Computed values

At the ωB97M-V//r2SCAN+rVV10 level, the reaction Sn* + 4 F* + 2 THF(g) → Sn vacancy + SnF4(THF)2(g) at a top Sn atom (originally bonded to 5 O and 1 F) on fluorinated rutile SnO2(110), with 9.3 F per nm² (1.29 nm² cell) (remark: not checked against measurements; sensitive to the slab's thickness) shows an overall reaction energy per atom removed of 3.84 eV.
According to TASK, the P_Si–H complex near the Si(001)/Si4O5N2 interface (distance from interface 1 into the Si: 3.5 Å) (remark: one site in one model; shallow levels aren't counted; its depth differs with its charge) has an energetically favored charge state with E_F at the VBM of silicon of 2 e and a stable charge q with the Fermi energy at the bottom of the Si conduction band of 0.00 e.